Simulation summary

Compound; Case; Theory; Remark; Result
clean copper (111) surface; "reaction Ru(chd)(CO)3 → Ru(CO)3* + chd* (Ru(chd)(CO)3 = tricarbonyl(1,3-cyclohexadiene)ruthenium) at a full inhibitor layer of acetylacetone (enol) (bound by Hacac → C5H7O2* + ½ H2; 2.7 per nm²), surface cell area 1.48 nm², p = 10 Pa"; transition-state theory on r2SCAN+rVV10; "not checked against measurements; a by-product's leaving isn't counted; from a constrained structure, not a true saddle; the inhibitors move aside, over an unknown barrier; the product can fall back, so it assumes a further step that takes 1 s; with estimated vibrations"; "log10 of the net rate per site in s⁻¹, ignoring competing reactions (150 °C) -4.8; log10 of the net rate per site in s⁻¹, ignoring competing reactions (250 °C) -6.3; log10 of the net rate per site in s⁻¹, ignoring competing reactions (350 °C) -7.3"
bare amorphous HfO₂ substrate; "reaction [C2H6N]* + Ru(tmm)(CO)3 → [C2H6N]Ru(tmm)(CO)2* + CO (Ru(tmm)(CO)3 = tricarbonyl(trimethylenemethane)ruthenium) at a full inhibitor layer of (dimethylamino)trimethylsilane (bound by SiMe3(NMe2) → SiC3H9* + C2H6N*; 0.8 per nm²), slab cell with a surface area of 1.19 nm²"; r2SCAN+rVV10; "an unconfirmed saddle; one patch of a glass that a learned potential made"; "reacting Ru-N distance at the transition state 3.26 Å; reacting Ru-C distance at the transition state 2.99 Å"
amorphous MoO3 with 4.1 OH per nm² (a model of molybdenum's native oxide), carrying the product of O-H* + MoCl5 → O-MoCl4* + HCl (with that O pulled off the surface); reaction MoOCl4* + H2 → MoHOCl3* + HCl, 1.46 nm² cell, gas at 10 Pa; transition-state theory on HSE06-D3(BJ)//r2SCAN+rVV10; "not checked against measurements; an approximate top, which may be no true saddle; one patch of a glass that a learned potential made; the precursor's own reaction is doubtful; with estimated vibrations"; "log10 of the net rate per site in s⁻¹, ignoring competing reactions (150 °C) -13.2; log10 of the net rate per site in s⁻¹, ignoring competing reactions (250 °C) -9.9; log10 of the net rate per site in s⁻¹, ignoring competing reactions (350 °C) -7.7; log10 of the net rate per site in s⁻¹, ignoring competing reactions (450 °C) -6.0"
clean ruthenium (0001) surface; "reaction [C4H6O]H* + RuO4 → [C4H6O]ORuO2(OH)* at a full inhibitor layer of butanal (bound by butanal → C4H7O* + ½ H2; 3.8 per nm²), surface cell area 1.57 nm², p = 10 Pa"; transition-state theory on r2SCAN+rVV10; "not checked against measurements; its electronic state is in doubt; the adsorbed precursor is ionized, so this holds only at about one per cell; with estimated vibrations"; log10 of the prefactor of the reaction from the adsorbed state in s⁻¹ (250 °C) 10.9